DFT results

compound; theory; thermodynamic trap depth for the first electron [eV]; optical depth of the first trapped electron [eV]; U_eff [eV]; E_bind [eV]
threefold oxygen vacancy next to both dopants in (Ta, Sc) co-doped HfO2 at Δμ(O) = −1 eV; VASP (PBEsol, Makov-Payne); 1.37; 2.48; 0.192; 0.574